DFT results

Calculations on the reaction Ru(dmbd)(CO)3* → Ru(dmbd)(CO)2* + CO* on Ru(10-15) precovered with 11.8 H per nm² (1.69 nm² cell, dmbd: 2,3-dimethylbutadiene) with r2SCAN+rVV10//rev-vdW-DF2 (remark: the same calculation in rev-vdW-DF2 missed its lab check on clean surfaces' barriers; an adsorbed state may be short-lived; it may split as it lands) yield a transition-state energy relative to the adsorbed reactant of 0.22 eV.
Calculations on the reaction Co(tmeda)Cl2* → Co(CH3N(CH2)CH2CH2N(CH3)CH3)Cl2* + H* on Co/Si-terminated CoSi(100) precovered with 5.1 CH3 per nm² (1.56 nm² cell, tmeda: tetramethylethylenediamine) with optB88-vdW//rev-vdW-DF2 (remark: the same calculation in rev-vdW-DF2 missed its lab check on clean surfaces' barriers; the barrier may be too low, as DFT didn't follow the whole path) yield a transition-state energy relative to the adsorbed reactant of 1.73 eV and a transition-state energy relative to the gas-phase reactant of -0.44 eV.